- Ti4ZrN5 in R-3m: PET-OMat-S (machine-learned potential) ΔHf -1.76 eV per atom
- Zr3La4O12 in R-3: MACE-MPA-0 (machine-learned potential) mean atomic volume 14.1 Å^3/atom
- NbZrPbSnO6 in Imm2, uniaxial strain ∥ [100]: +3%, transverse dimensions constant: r2SCAN nearest-neighbor distance averaged over all atoms 2.088 Å, distance from tin to the closest atom in its first coordination shell 2.388 Å, maximum distance from Sn to its first-shell neighbors 2.388 Å
- CrInBr3 in P2_1/c, biaxially strained by -1.5% in the (001) plane: r2SCAN+rVV10 calculated band gap 0.73 eV
- MnCaF4 in I4/mcm, biaxially strained by -1.2% in the (001) plane: PBE magnetization M 0.83 μB per atom
- thiospinel magnesium thiochromite, constrained to the CdCr2S4 lattice: LAK magnetization M 0.86 μB per atom
- LuBaO2I in Cmcm, constrained to the BaBiO2I lattice: optB88-vdW calculated direct gap Eg,dir 2.852 eV
- B2 cobalt monosilicide: PBE lattice parameter along the a axis 2.784 Å, calculated density 6.694 g cm⁻³, nearest-neighbor distance averaged over all atoms 2.411 Å, distance from silicon to the closest atom in its first coordination shell 2.411 Å, maximum distance from Si to its first-shell neighbors 2.411 Å [observed: CoSi (cubic, P213): density 6.6 g/cm³]
- beta-germanium nitride, biaxially strained by +2% in the (0001) plane: BLYP me* 0.19 m0
- ReWS2Se2 in P-6m2, biaxially strained by +2.25% in the (0001) plane: r2SCAN+D3(BJ) calculated band gap 0.00 eV
- SnCuAg2 in P-6m2, external pressure of 12 GPa: r2SCAN density of states within about 0.2 eV of the Fermi energy 0.298 states/eV per atom
- La3Ti2AlO9 in P4/mmm: PBEsol calculated density 6.551 g cm⁻³, nearest-neighbor distance averaged over all atoms 2.070 Å, lattice parameter along the a axis 3.864 Å, lattice constant c 11.60 Å, mean Al-site bond distance (CN = 6) 1.903 Å
- BiMgK in P4/nmm: r2SCAN (remark: without LO-TO splitting) highest optical phonon frequency at Γ 253 cm^-1
- GaSbSTe2, two-dimensional structure: PBE+SOC (remark: doubtful) IP 5.50 eV
- ReMoSSe3 in P3m1, external pressure of 2 GPa: PBE+D3(BJ) mean atomic volume 18.2 Å^3/atom
- Fe2RbO6 in Fd-3m: RPBE magnetization M 0.77 μB per atom